Simulation summary

According to DFT-r2SCAN, the (102) face of La2Zn2SbAsO2 (space group P4mm, tetragonal) (outermost layer O, subsurface Zn and Sb and, on the other side, outermost layer Zn, subsurface O and As) has a mean specific surface energy of 0.60 J/m^2, an occupied surface-state energy relative to the VBM of 0.33 eV and an average isotropic surface stress (positive = tensile) of 1.0 N/m.
According to DFT-r2SCAN, the (001) face of Pr-Tl compound Pr3Tl5 (space group Cmcm, orthorhombic) (outermost layer half a layer of Tl, subsurface 2 Pr and, on the other side, outermost layer half a layer of Tl, subsurface PrTl3) has a mean specific surface energy of 0.96 J/m^2 and an average isotropic surface stress (positive = tensile) of 0.8 N/m.
At the DFT-r2SCAN level, the (101) face of strontium iridium oxide Sr2IrO4 (space group I4/mmm, tetragonal) (outermost layer half a layer of Sr, subsurface O) shows a mean specific surface energy of 1.19 J/m^2 and an average isotropic surface stress (positive = tensile) of 2.2 N/m.
According to DFT-r2SCAN, the (101) face of Dy-Cr-Al compound DyCr4Al8 (space group I4/mmm, tetragonal) (outermost layer half a layer of Al, subsurface Al and Cr2Al2 and, on the other side, outermost layer half a layer of Al, subsurface DyCr2Al2) has a mean specific surface energy of 1.64 J/m^2 and an average isotropic surface stress (positive = tensile) of 0.2 N/m.
At the DFT-r2SCAN level, the (110) face of Cr3Si-type V3Pt (outermost layer V, subsurface V and Pt and, on the other side, outermost layer V, subsurface Pt) shows a mean specific surface energy of 2.87 J/m^2 and an average isotropic surface stress (positive = tensile) of 0.4 N/m.
According to DFT-r2SCAN, the (10-11) face of hafnium ruthenium antimonide Hf2Ru3Sb2 (space group R3m, rhombohedral) (outermost layer Sb, subsurface Ru, Hf, Ru, Sb and Ru and, on the other side, outermost layer Hf, subsurface Ru, Sb, Ru, Hf and Ru) has a mean specific surface energy of 2.01 J/m^2 and an average isotropic surface stress (positive = tensile) of 1.8 N/m.
According to r²SCAN+rVV10, the (10-11) face of Y8SiTe4Se3 (space group R-3m, rhombohedral) (outermost layer half a layer of Y, subsurface 2 Y, SiTe2Se, 2 Y, 2 Y and Te2Se2 and, on the other side, outermost layer half a layer of Y, subsurface Te2Se2, 2 Y and 2 Y) has a mean specific surface energy of 1.26 J/m^2 and an average isotropic surface stress (positive = tensile) of 0.6 N/m.
At the r²SCAN+U level, the (110) face of zinc molybdenum oxide ZnMo2O4 (space group Fd-3m, cubic) (outermost layer MoO1.5 (out of MoO2), subsurface ZnMoO2 and, on the other side, outermost layer 0.5 O (out of MoO2), subsurface ZnMoO2) shows a mean specific surface energy of 1.82 J/m^2, an occupied surface-state energy relative to the VBM of 0.44 eV, an energy of the lowest unoccupied surface state below the CBM of 0.88 eV and an average isotropic surface stress (positive = tensile) of 0.6 N/m.
According to DFT-r2SCAN, the (100) face of Ti-Cu-Ga compound TiCuGa2 (space group P4/mmm, tetragonal) (outermost layer TiGa, subsurface CuGa and, on the other side, outermost layer CuGa, subsurface TiGa) has a mean specific surface energy of 1.72 J/m^2 and an average isotropic surface stress (positive = tensile) of 1.8 N/m.
According to r²SCAN+U, the (001) face of strontium cobalt fluoride Sr2CoF6 (space group P2_1/c, monoclinic) (outermost layer F, subsurface Co and, on the other side, outermost layer F, subsurface Sr2F2) has a mean specific surface energy of 0.75 J/m^2, an energy of the lowest unoccupied surface state below the CBM of 0.13 eV and an average isotropic surface stress (positive = tensile) of 0.0 N/m.
According to DFT-r2SCAN, the (100) surface of Ca2MgIr4Ge3 (space group P-4m2) (ending in CaMgIr2Ge over CaIr2Ge2 and, on the other side, ending in CaIr2Ge2 over CaMgIr2Ge) has a mean specific surface energy of 1.43 J/m^2 and an average isotropic surface stress (positive = tensile) of 1.5 N/m.
According to DFT-r2SCAN, the (001) face of gadolinium silver silicide GdAg2Si2 (space group I4/mmm, tetragonal) (outermost layer 2 Ag, subsurface Si and, on the other side, outermost layer Si, subsurface Gd) has a mean specific surface energy of 1.31 J/m^2 and an average isotropic surface stress (positive = tensile) of 1.3 N/m.
According to DFT-r2SCAN, the (011) face of Ta-W compound Ta3W (space group Immm, orthorhombic) (outermost layer Ta, subsurface W and, on the other side, outermost layer Ta, subsurface Ta and W) has a mean specific surface energy of 3.03 J/m^2 and an average isotropic surface stress (positive = tensile) of 2.9 N/m.
According to DFT-r2SCAN, the (111) face of cesium nickel fluoride CsNi2F6 (space group Fd-3m, cubic) (outermost layer 3 F, subsurface 3 Ni and, on the other side, outermost layer 3 F, subsurface Cs) has a mean specific surface energy of 0.54 J/m^2 and an average isotropic surface stress (positive = tensile) of 0.5 N/m.
According to DFT-r2SCAN, the (001) face of niobium nickel silicide Nb4NiSi (space group P4/mcc, tetragonal) (outermost layer NiSi, subsurface 4 Nb and, on the other side, outermost layer 4 Nb, subsurface NiSi) has a mean specific surface energy of 2.68 J/m^2 and an average isotropic surface stress (positive = tensile) of 2.3 N/m.
According to DFT-r2SCAN, the (110) face of Sr-La-Rh compound SrLaRh4 (space group F-43m, cubic) (outermost layer 2 Rh, subsurface SrLaRh2 and, on the other side, outermost layer SrLaRh2, subsurface 2 Rh) has a mean specific surface energy of 1.59 J/m^2 and an average isotropic surface stress (positive = tensile) of 1.3 N/m.
According to r²SCAN+U, the (311) surface of spinel CdFe2O4 (space group Fd-3m) (ending in half a plane of O over Fe and, on the other side, ending in half a plane of O over O) has a mean specific surface energy of 1.24 J/m^2, an occupied surface-state energy relative to the VBM of 0.68 eV, an energy of the lowest unoccupied surface state below the CBM of 1.02 eV and an average isotropic surface stress (positive = tensile) of 0.9 N/m.
At the DFT-r2SCAN level, the (101) face of calcium iron nickel germanide Ca2FeNi3Ge4 (space group P-4m2, tetragonal) (outermost layer half a layer of Ca, subsurface NiGe and, on the other side, outermost layer half a layer of Ca, subsurface FeGe) shows a mean specific surface energy of 1.25 J/m^2 and an average isotropic surface stress (positive = tensile) of 0.7 N/m.
At the DFT-r2SCAN level, the (100) surface of Sr4ZnIn3 (space group P4/mmm) (ending in 4 Sr over ZnIn3 and, on the other side, ending in ZnIn3 over 4 Sr) shows a mean specific surface energy of 0.81 J/m^2 and an average isotropic surface stress (positive = tensile) of 0.2 N/m.
At the DFT-r2SCAN level, the (100) face of RhSi3P3 (space group P2_1, monoclinic) (outermost layer Si2P, subsurface P and, on the other side, outermost layer Si, subsurface P, P, Si and Si) shows a mean specific surface energy of 1.40 J/m^2 and an average isotropic surface stress (positive = tensile) of -0.1 N/m.
According to DFT-r2SCAN, the (100) surface of Ba9In4 (space group I4/m) (ending in In over Ba and, on the other side, ending in Ba over In) has a mean specific surface energy of 0.40 J/m^2 and an average isotropic surface stress (positive = tensile) of 0.2 N/m.
At the DFT-r2SCAN level, the (110) face of Tm-Ni-Sn compound Tm2Ni2Sn (space group P4/mbm, tetragonal) (outermost layer Tm, subsurface 2 Sn and, on the other side, outermost layer Ni, subsurface Tm2Ni2) shows a mean specific surface energy of 1.45 J/m^2 and an average isotropic surface stress (positive = tensile) of 0.9 N/m.
At the DFT-r2SCAN level, the (130) face of Sr-La-Ga compound SrLaGa3 (space group Cmcm, orthorhombic) (outermost layer Ga, subsurface Ga and Sr and, on the other side, outermost layer La, subsurface Ga) shows a mean specific surface energy of 1.13 J/m^2 and an average isotropic surface stress (positive = tensile) of -0.2 N/m.
According to DFT-r2SCAN, the (011) face of CuGaTeS (space group I2_12_12_1, orthorhombic) (outermost layer S, subsurface Ga and, on the other side, outermost layer Cu, subsurface Te) has a mean specific surface energy of 0.34 J/m^2 and an average isotropic surface stress (positive = tensile) of 0.2 N/m.